Computed values

## amorphous In-Ga-Zn oxide (In:Ga:Zn = 1:3:2), Ga atom (bonded to 5 O; 3.82 Å from the defect) at an O vacancy holding two H (charge +2; as one H on metal and a hydroxyl; the missing O was bonded to 2 Ga and 1 Zn; nearest metals Ga at 1.9 Å, Ga at 2.0 Å, Zn at 2.9 Å, Ga at 3.3 Å and Ga at 3.3 Å)
r²SCAN results
remark: not checked against measurements; a learned potential made the glass; without the cell's charged background, about 0.2 eV higher per unit of positive charge; with the core hole its sign may differ
initial-state Ga 1s binding-energy shift (relative to its element's mean in the defect-free film): 0.14 eV
initial-state Ga 1s binding-energy shift (relative to the same atom without the defect): 0.33 eV